FePt4Ni2Pd in No. 6 by SevenNet-0 (machine-learned potential) → incompressibility 229 GPa
HfNbSi4C6 in No. 8 by MACE-MPA-0 (machine-learned potential) → incompressibility 157 GPa
Sr4MgS5 in No. 139 by GGA-PBEsol → incompressibility 55 GPa
Gd2Rh3Al in No. 166 by MACE-MPA-0 (machine-learned potential) → incompressibility 127 GPa